compound	system	functional	remark	result
gaseous Ru(EtCp)Me⁻	doublet, anion of: (ethylcyclopentadienyl)(methyl)ruthenium	ωB97X-D3(BJ)	a ground state's spin is unsure	shortest Ru-C distance (center to ligand) 2.095 Å; longest Ru-C distance (center to ligand) 2.329 Å; C-Ru-EtCp angle 143 degrees
gaseous Ru(CO)4(SMe2)⁺	doublet, cation of: tetracarbonyl(dimethyl sulfide)ruthenium	ωB97X-D3(BJ)	-	shortest Ru-C distance (center to ligand) 1.951 Å; longest Ru-C distance (center to ligand) 1.991 Å; Ru-S distance 2.407 Å; smallest C-Ru-C angle 90 degrees; largest C-Ru-C angle 169 degrees; smallest C-Ru-S angle 87 degrees
gaseous Ru(allyl)(cod)	name: (allyl)(1,5-cyclooctadiene)ruthenium	ωB97X-D3(BJ)	-	shortest Ru-C distance (center to ligand) 2.144 Å; longest Ru-C distance (center to ligand) 2.175 Å; allyl-Ru-cod angle 178 degrees
gaseous Ru(allyl)I⁻	doublet, anion of: (allyl)iodoruthenium	ωB97X-D3(BJ)	-	shortest Ru-C distance (center to ligand) 2.043 Å; longest Ru-C distance (center to ligand) 2.086 Å; Ru-I distance 2.654 Å; I-Ru-allyl angle 176 degrees